DFT results

With DFT (PBEsol), we obtain for a neutral Cu-on-Ce antisite in CeCu2Si2 (I4/mmm) (25-atom cell, from the pure elements) a formation enthalpy of 4.16 eV.